{"compound": "rhombohedral Ba1 Sn4 Te5", "space_group": "R-3m", "method": "r2SCAN+rVV10", "ΔEf [eV/atom]": -0.61}
{"compound": "rhombohedral Be2 N4 Ti3", "space_group": "R-3m", "method": "PBE", "ΔEf [eV/atom]": -1.35}
{"compound": "tetragonal As1 Ni1 Si1 Zr1", "space_group": "P4/nmm", "method": "r²SCAN", "ΔEf [eV/atom]": -0.75}
{"compound": "trigonal Al2 Ga3 Sc1", "space_group": "P-3m1", "method": "r²SCAN", "ΔEf [eV/atom]": -0.33}